Computed values

When a free-standing (001) film of 6 cation layers cut from monoclinic (P21/c) HfO2 (2×1 cell, bare, doped with 1 Ca for Hf and 1 O vacancy per 53 Å² cell, dopants in the second cation layer) is calculated with PBEsol on r2SCAN+rVV10 geometries (remark: not checked against measurements; includes a lasting rearrangement of the host; includes a move of the O vacancy to the surface), the ΔE$_{sol}$ per Ca, B1 CaO → m-HfO$_2$ is 0.714 eV per Ca and the change in vacuum-level offset upon doping (face nearer the dopants minus far face) is -0.25 eV.

We ran LDA on r2SCAN+rVV10 geometries on a free-standing (001) slab of monoclinic (P21/c) ZrO$_2$ with 6 cation layers (2×1, bare, 1 Ca for Zr and 1 O vacancy per cell (54 Å²), dopants in the cation layer just beneath the outermost one) (remark: not checked against measurements; includes a move of the O vacancy to the surface) and found that its ΔE$_{sol}$ per Ca, B1 CaO → m-ZrO$_2$ is 0.372 eV per Ca and its change in vacuum-level offset upon doping (face nearer the dopants minus far face) is -1.07 eV.

When a free-standing ($\bar{1}$11) slab of monoclinic (P21/c) Hf$_{0.5}$Zr$_{0.5}$O$_2$ with 6 cation layers (Hf/Zr alternating planes, bare surfaces, 1 Ca_Hf and 1 V_O per 44 Å² cell, dopants in the central layers) is calculated with r2SCAN on r2SCAN+rVV10 geometries (remark: not checked against measurements), the ΔE$_{sol}$ per Ca, B1 CaO → m-HfO$_2$ is 1.477 eV per Ca and the magnitude of the dopant-induced change in the vacuum potential step across the slab is 0.12 eV.